Computed values

Formula & Symmetry & Case & Method & Remark & Surface energy [J/m²] \\
\hline
(221)-oriented Pd4CaP2 surface & P42/mnm & - & r²SCAN & - & 1.13 \\
(021)-oriented Nb2Mg3O8 surface & C2/m & - & r²SCAN & - & 1.10 \\
(111)-oriented InCuBaF7 surface & C2/c & - & r²SCAN & may be polar & 0.54 \\
(112)-oriented Fe5YB2 surface & Immm & - & r²SCAN & - & 2.39 \\
K3BAs2 & C2/c & (22-1) surface & r²SCAN & - & 0.26 \\
TaCr2 & P63/mmc & (10-10) surface, no spin & r²SCAN & - & 3.49 \\
(101)-oriented Mn2Ag3Ba4O4S4 surface & Ibam & - & r²SCAN & - & 0.61 \\
Ta3B2 & P4/mbm & (110) surface & r²SCAN & - & 3.57 \\
CsSc(SO4)2 & P-3m1 & (10-12) surface & r²SCAN+rVV10 & - & 0.44 \\
(100)-oriented TiNi4GeO8 surface & F-43m & - & r²SCAN+U & may be polar & 1.64 \\
(111)-oriented MoTiN2 surface & Pmmn & - & r²SCAN & - & 2.23 \\
BiZr4Te3 & Pmmn & (001) surface & r²SCAN & - & 0.09 \\
Pd3Ag6Au2 & P-1 & (1-12) surface & r²SCAN & - & 1.06 \\
Ca2La2O5 & Cmce & (110) surface & r²SCAN & - & 0.90 \\
La2Pd2Al & C2/c & (100) surface & r²SCAN & - & 0.96 \\
(112)-oriented Cs4O surface & I41/amd & - & r²SCAN+rVV10 & - & 0.07 \\
(103)-oriented Cd2CuBSe4 surface & I-4 & - & r²SCAN & - & 0.44 \\
(14-50)-oriented CsBrF6 surface & R-3 & - & r²SCAN+rVV10 & - & 0.18 \\
(130)-oriented MgSrBaP2 surface & Cmc21 & - & r²SCAN+rVV10 & - & 0.81 \\
(011)-oriented PtNiSi2 surface & P21/m & non-spin-polarized & r²SCAN & - & 1.46 \\
(110)-oriented PdS2 surface & C2/c & - & r²SCAN & - & 0.63 \\
ErBO3 & C2/c & (010) surface & r²SCAN & - & 0.96 \\
(221)-oriented CsCl-type GaRu surface & - & - & r²SCAN & - & 2.15 \\
(100)-oriented SnS2 surface & Fd-3m & - & r²SCAN & - & 0.39 \\